Crystal; Case; Method; Remark; Result
amorphous Hf2Si2O5N2; reaction Si-O + NH3 → Si-NH2 + H-O of one molecule with one Si-O bond, at one 1.6 Å bond picked as typical, with the attacked Si bonded to 2 O and 2 N, and the leaving O to 1 Si and 2 Hf at angles of 94° and 154° to the bond; r2SCAN+rVV10; "a learned potential made the glass; other bonds change too"; "zero-point shift in the energy of the molecular precursor state at the bond (free gas and empty glass as reference) 0.19 eV; change in zero-point energy on reaction (from the free molecule and the empty glass) 0.13 eV"
a-SiOCN containing 11 at.% H (Si40O40N18C10H14 cell); reaction Si-N + HBr → Si-Br + H-N of one molecule with one Si-N bond, for one typical Si–N bond of length 1.73 Å, Si bound to 3 O and 1 N, departing N bound to 3 Si, Si–N–Si angles of 115° and 122° to this bond; r2SCAN+rVV10; the glass is a bond-switching model; "zero-point shift in the energy of the molecular precursor state at the bond (free gas and empty glass as reference) 0.05 eV; change in zero-point energy on reaction (from the free molecule and the empty glass) 0.16 eV"
a-GeSe; reaction Ge-Se + H2 → Ge-H + H-Se of one molecule with one Ge-Se bond, scissile bond of 2.4 Å chosen to give a low-energy product, attacked Ge center 4-fold coordinated by Se, departing Se 2-fold by Ge with a bond angle of 94°; r2SCAN+rVV10; a learned potential made the glass; "zero-point shift in the energy of the molecular precursor state at the bond (free gas and empty glass as reference) 0.08 eV; ZPE(TS) − ZPE(free gas) − ZPE(empty glass) 0.03 eV; change in zero-point energy on reaction (from the free molecule and the empty glass) 0.12 eV"
amorphous silicon nitride with excess silicon and 13 at.% incorporated H (SiN:H, simulated as Si52N56H16); reaction Si-H + HCl → Si-Cl + H2 of one molecule with one Si-H bond, typical Si–H bond (1.49 Å), Si coordinated by 1 H + 1 N + 2 Si, leaving H bonded to 1 Si; r2SCAN+rVV10; the glass is a bond-switching model; "zero-point shift in the energy of the molecular precursor state at the bond (free gas and empty glass as reference) 0.06 eV; ZPE(TS) − ZPE(free gas) − ZPE(empty glass) 0.02 eV; ZPVE correction to the reaction energy (free molecule and guest-free glass as reactants, by-product released to the gas phase) -0.09 eV"
a-SiBCN containing 8 at.% H (Si28B24N54C8H10 cell); reaction B-N + CH3OH → B-OCH3 + H-N of one molecule with one B-N bond, single site chosen for low TS energy: bond length 1.46 Å, attacked B bound to 2 N and 1 C, leaving N bound to 1 B and 2 Si at 109° and 114° to the reacting bond; r2SCAN+rVV10; "the glass is a bond-switching model; this glass's gap and easiest reactions may be those of defects"; zero-point shift in the energy of the molecular precursor state at the bond (free gas and empty glass as reference) 0.08 eV
amorphous Si46N32C26H28 (SiCN:H, [H] = 21 at.%); reaction Si-N + H2 → Si-H + H-N of one molecule with one Si-N bond, one representative scissile bond of 1.81 Å making angles of 113° and 121° at N, first shells: 3 N and 1 C around the attacked Si, 3 Si around the leaving N; r2SCAN+rVV10; "the glass is a bond-switching model; other bonds change too; this glass's gap and easiest reactions may be those of defects"; "zero-point shift in the energy of the molecular precursor state at the bond (free gas and empty glass as reference) 0.13 eV; ZPE(TS) − ZPE(free gas) − ZPE(empty glass) 0.12 eV; change in zero-point energy on reaction (from the free molecule and the empty glass) 0.31 eV"
a-GeSe2; reaction Se-Se + HCl → Se-Cl + H-Se of one molecule with one Se-Se bond, at one 2.4 Å bond picked for a low transition state, with the attacked Se bonded to 1 Ge and 1 Se, and the leaving Se to 1 Ge and 1 Se at an angle of 94° to the bond; r2SCAN+rVV10; a learned potential made the glass; "zero-point shift in the energy of the molecular precursor state at the bond (free gas and empty glass as reference) 0.04 eV; change in zero-point energy on reaction (from the free molecule and the empty glass) 0.05 eV"
a-La2Si2O7; reaction Si-O + NH3 → Si-NH2 + H-O of one molecule with one Si-O bond, scission of one typical 1.71 Å bond, first shell of attacked Si: 4 O, of departing O: 2 Si + 1 La, O-centered angles involving this bond 88° and 127°; r2SCAN+rVV10; "a learned potential made the glass; other bonds change too; includes a lasting rearrangement of the glass"; "zero-point shift in the energy of the molecular precursor state at the bond (free gas and empty glass as reference) 0.19 eV; change in zero-point energy on reaction (from the free molecule and the empty glass) 0.09 eV"
a-TiSi2O6; reaction Si-O + NH3 → Si-NH2 + H-O of one molecule with one Si-O bond, one scissile bond (1.64 Å, chosen for a low TS), attacked Si center bound to 4 O, leaving-group O to 1 Si and 1 Ti at 140° to the scissile bond; r2SCAN+rVV10; "a learned potential made the glass; other bonds change too"; zero-point shift in the energy of the molecular precursor state at the bond (free gas and empty glass as reference) 0.12 eV
a-GeS2; reaction Ge-S + NH3 → Ge-NH2 + H-S of one molecule with one Ge-S bond, scissile bond of 2.42 Å chosen to give a low-energy product, attacked Ge center 2-fold coordinated by S, departing S 2-fold by Ge with a bond angle of 89°; r2SCAN+rVV10; "a learned potential made the glass; includes a lasting rearrangement of the glass"; zero-point shift in the energy of the molecular precursor state at the bond (free gas and empty glass as reference) 0.13 eV